Computed values

When lanthanum incorporated on the zinc sublattice in Zn4SeS3 in P-43m (an ordered alloy) is calculated with HSE06, the distance from the La atom to its nearest neighbour, S (charge +1) is 2.69 Å and the displacement of the La atom from the lattice site (charge +1) is 0.42 Å.

When a surface Hf atom (bonded to 4 F and O, and to 2 N of the adsorbate; 0.4 Å above the adsorbate-free surface's top heavy atom) beside intact adsorbed Ta(NMe2)5 on fluorinated monoclinic HfO2(-111), with 18.3 F per nm² (coverage 0.76 per nm²) is calculated with HSE06 ΔSCF on r2SCAN+rVV10 geometries (remark: its lab check passed, but had no case like this; the surface is metastable, as it has a lower form; its calibration, in a metal, may not carry over; a bond of the surface opens; less sure for a transition metal in a compound), the core-level Hf 4f7/2 binding energy (from the vacuum level of the adsorbate-free surface, calibrated to one measured line) is 24.66 eV.

We ran rev-vdW-DF2 on the reaction CH2OH* → CHOH* + H* on Si/Ti-terminated C54-TiSi2(131) (axes a < b < c) (remark: this method missed its lab check) and found that its activation barrier from the adsorbed reactant is 0.90 eV.

When Si in fcc Ir (at the Σ5 (001) twist GB) (1.35 solute atoms per nm²) is calculated with RPBE (remark: the same calculation in r2SCAN missed its lab check), the segregation energy from its most stable site in bulk Ir (negative if bound) (most stable site) is -0.73 eV.

We ran HSE06+rVV10 on r2SCAN+rVV10 geometries on one Cd atom on free-standing monolayer h-BN with a 21.8° tilt boundary of pentagons and heptagons, with N-N bonds (remark: not checked against measurements) and found that its barrier to pass through the sheet from where it lands (from above) is 5.46 eV and its barrier to pass through the sheet from where it lands (from below) is 5.42 eV.

When the transition structure for formation of WH(O)2Cl and SiCl(CH3)3 via gas-phase ligand exchange of WO2Cl2 with SiH(CH3)3 (singlet path) is calculated with ωB97X-D3(BJ), the Si-Cl distance (forming bond) is 2.49 Å and the Si-Cl Mayer bond order (forming bond) is 0.49.

When isolated Re atom on defective free-standing ML 1T-PtS2 (one V_S, upper S sublayer) (where it lands from above) is calculated with r2SCAN+rVV10, the Bader charge of Re is 0.75 e, the Hirshfeld moment of Re is 2.92 μB, the net spin moment is 3 μB and the shortest Re-Pt distance is 2.49 Å.

When the reaction Mo(CH2CHCH2)Cp(CO)2* → Mo(CH2CHCH2)(CO)2* + (Cp)* on Mo(111) is calculated with harmonic transition-state theory on optB88-vdW//rev-vdW-DF2 (remark: the same calculation in rev-vdW-DF2 missed its lab check on barriers; the barrier may be far too high, as the path may not begin at the reactant's lowest pose; only an estimate, as no saddle converged), the log10 of the forward rate constant in s⁻¹ (200 °C) is 1.0, the log10 of the forward rate constant in s⁻¹ (300 °C) is 3.3, the log10 of the forward rate constant in s⁻¹ (400 °C) is 5.0, the log10 of the backward rate constant in s⁻¹ (300 °C, per site at unit coverages) is -6.3 and the log10 of the reaction probability per collision from the gas (300 °C) is 0.0.

We ran binary-encounter-Bethe (BEB) theory on G0W0 levels//ωB97X-D3(BJ) on gaseous SnCl(NMe2) (name: chloro(dimethylamido)tin) (remark: not checked against measurements) and found that its total electron-impact ionization cross section at 10 eV is 0.295 Å², its total electron-impact ionization cross section at 12 eV is 1.22 Å², its total electron-impact ionization cross section at 15 eV is 3.35 Å², its total electron-impact ionization cross section at 20 eV is 7.23 Å², its total electron-impact ionization cross section at 30 eV is 12.4 Å² and its total electron-impact ionization cross section at 50 eV is 16.0 Å².

We ran rev-vdW-DF2//r2SCAN+rVV10 on the reaction H2O(g) → O(surface) + H2(g) on O-covered Ta(110) at a coverage of 6.5 O atoms/nm², starting from the clean surface (0.92 nm² cell) (remark: r2SCAN+rVV10 missed its lab check) and found that its mean reaction energy (from zero up to this coverage) is -2.59 eV.

We ran r2SCAN molecular dynamics on one impact of a neutral 8 eV He atom on bare W(100) (incident along the normal, on a line that passes 1.29 Å from W at the top and 1.64 Å from W at the top, slab at 0 K, depths below the host's highest atom, negative above it) (remark: one trajectory, not a mean) and found that its kinetic energy of the slab (at 92.9 fs) is 0.17 eV.

We ran r²SCAN on Al transport along the Σ9 (221) symmetric [1-10]-tilt grain boundary in face-centered cubic Cu (remark: this method missed its lab check) and found that its activation energy including any defect formation (along [1-10]) is 1.03 eV, its activation energy including any defect formation (along [11-4]) is 1.03 eV, its activation energy in the easiest direction minus the bulk's is -0.85 eV and its activation energy in the easiest direction minus the bulk's, plus the segregation energy is -0.87 eV.

When rhodium incorporated on the tantalum sublattice in orthorhombic tantalum(V) nitride (on the 8f site with 6 N neighbours at a mean 2.09 Å) is calculated with r2SCAN with HSE06 band edges (remark: less sure for a partly filled d or f shell; a charge may not be stable; an unsure finite-size correction), the transition level above valence band (+6/+5) is 0.03 eV and the transition level below conduction band (+6/+5) is 2.25 eV.

When a shorted capacitor of tetragonal (P4mm) PbTiO3 (001) between Pt(001) electrodes (17 cation planes thick, ending in PbO, fcc Pt strained to fit the film, abrupt single-domain model, with Ba in place of all the outermost cations at its top interface, at the top electrode) is calculated with r2SCAN+rVV10 (remark: this method missed its lab check; carriers spilled into the film in r2SCAN+rVV10, so barriers and fields reflect a pinned band edge, not the interface; includes any change in the interface's bonding), the change in the electron barrier on polarization switching (pointing away from the electrode minus toward it) is 1.63 eV and the effective screening length is 0.094 Å.

We ran DD-r2SCAN on a substitutional rhodium impurity in carbon (C) in Fd-3m (net spin 0 μB at charge +1 and 1 μB at charge 0) and found that its mass-weighted displacement ΔQ between the charge states (+1/0) is 1.44 amu^½ Å and its largest displacement of an atom between the charge states (+1/0) is 0.14 Å.

We ran r²SCAN on wurtzite AlN with Mg on 25% of the cation sites and Sn on 25% of the cation sites (stress-free, one quasi-random Al24Mg12Sn12N48 cell, lowest unconstrained path found for polarization reversal in 48 formula units) (remark: not checked against measurements) and found that its switching barrier is 78.8 meV per formula unit.